Ga4Rh (space group P-421c) by optB88-vdW => density of states within about 0.2 eV of the Fermi level 0.286 states/eV per atom
AlCr5 (space group P4/mmm), (110) surface, t_film = 4.1 Å by DFT-PBEsol => density of states within about 0.2 eV of the Fermi level 1.099 states/eV per atom, largest spin moment on one atom 0.000 μB
Nb2TaHf3C6 (space group C2/m), (010) surface, t_film = 9.6 Å by r2SCAN+SOC => density of states within about 0.2 eV of the Fermi level 0.337 states/eV per atom
Zn2AuLa3 (space group P4/mmm), (110) surface, t_film = 10.5 Å by DFT (LDA) => density of states within about 0.2 eV of the Fermi level 1.003 states/eV per atom
ZrHf2Sc2 (space group R-3m), (10-11) surface, t_film = 8.2 Å by hybrid DFT (HSE06) => density of states within about 0.2 eV of the Fermi level 1.024 states/eV per atom
In4NiPt2 (space group R-3m) by DFT-PBEsol => density of states within about 0.2 eV of the Fermi level 0.516 states/eV per atom
Bi2RhCa (space group P4/nmm) by r2SCAN+SOC => density of states within about 0.2 eV of the Fermi level 0.718 states/eV per atom
Sc4AsS3 (space group I4/mmm) by DFT-PBEsol => density of states within about 0.2 eV of the Fermi level 0.463 states/eV per atom, shear modulus (Hill average) 59.42 GPa, Young's modulus (Hill average) 149.9 GPa, elastic constant C11 248.5 GPa, elastic constant C12 33.32 GPa, elastic constant C13 31.60 GPa